First-principles data

| Crystal | Space group | System | Theory | Remark | Electron effective mass m* [mₑ] |
|---|---|---|---|---|---|
| Cd2Al4Se5S3 | Cm | - | PBE+D3(BJ) | - | 0.19 |
| BaPbSr2Hf4O12 | P4/mmm | - | r2SCAN | doubtful | 0.85 |
| PtS2 | P-3m1 | 2D sheet, 1 ML | LDA | - | 0.37 |
| InAlO3 | Cm | - | PBEsol | - | 0.26 |
| α-Bi2Se3 | - | 2D sheet, 2-layer slab | LDA | - | 0.09 |
| LaLuTa2O8 | P2 | - | LAK | - | 1.91 |
| Ti2Sn3S10 | C2/m | - | vdW-DF-cx | - | 0.87 |
| ZnGeHfSnO6 | R3 | - | LDA | - | 0.64 |
| NaLi2Ga3S3Se3 | P31m | - | PBEsol+D3(BJ) | - | 0.41 |
| MgZn4S3O2 | Imm2 | - | r2SCAN | - | 0.22 |
| Sb4S3Te3 | Cm | - | r²SCAN+D4 | doubtful | 0.21 |
| HfS3 | P21/m | sheet, 1 layer | optB88-vdW | - | 0.43 |